First-principles data

At the DFT (r2SCAN) level, an In atom (bonded to 5 O at 2.09 to 2.24 Å) in amorphous InGaZnO4 with a low mass density of 5.53 g cm⁻³ (defect-free, quenched sample 2) (remark: such values missed their lab check, which had only other elements; a learned potential made the glass) shows a ¹¹⁵In nuclear quadrupole coupling constant (C_Q) of -211 MHz and a ηQ of 0.79.